DFT results

With r2SCAN meta-GGA, we obtain for Pd3Au3Ga2(10-10) (P-62m) (thickness t = 12.2 Å) a work function of 4.82 eV.